First-principles data

- CrIr7 (Fm-3m), nickel atom occupying a chromium lattice site, substituted fraction x = 1/4: PBEsol (remark: doubtful) total spin magnetic moment of the cell 2.754 μB
- BaZrAs2O8 (P-3), germanium atom occupying an arsenic lattice site, substituted fraction x = 1/6: r2SCAN+D3(BJ) total spin magnetic moment of the cell 1 μB, largest local magnetic moment (spin contribution) 0.520 μB